Computed values

r2SCAN+rVV10 predicts that the reaction La-O-H* + LaCp3 → La-O-La(C5H5)2* + CpH (next cycle's ligand exchange; following O-H* + LaCp3 → O-La(C5H5)2* + CpH and then O-La(C5H5)2* + H2O → O-La(C5H5)(OH)* + CpH and then O-La(C5H5)(OH)* + H2O → O-La(OH)2* + CpH; the grafted La is bonded to two O and two OH of the surface) on (101) face of α-cristobalite (SiO$_{2}$) bearing 4.9 single silanols (≡Si–OH) per square nanometre (simulation cell of area 1.63 nm²) (remark: the reference surface relaxed to a lower form; the starting fragment isn't quite the equation's) has a TS bond length of the new H-C bond of 1.35 Å, a TS bond length of the new La-O bond of 2.51 Å, a saddle-point distance R(O···H) of the bond broken in the reaction of 1.29 Å, a La-C distance at the transition state (a bond that the reaction breaks, shortest of 5) of 2.91 Å, a La-C distance at the transition state (a bond that the reaction breaks, longest of 5) of 3.80 Å and a lower limit for the imaginary reaction-coordinate frequency of the activated complex of 916 cm⁻¹. r2SCAN+rVV10 predicts that the reaction NH3(g) + C2H5* → NH2* + C2H6(g) (exchange with a surface group; the molecule's H atom bonds to the surface group's C atom, and the rest of the molecule stays on the surface) at a surface Al atom on otherwise clean AlN(11-20) (a neighbouring N bears H, 1.07 nm² cell) has a TS bond length of the new H-C bond of 1.44 Å, a saddle-point distance R(N···H) of the bond broken in the reaction of 1.38 Å, a saddle-point distance R(Al···C) of the bond broken in the reaction of 2.13 Å and a lower limit for the imaginary reaction-coordinate frequency of the activated complex of 1297 cm⁻¹.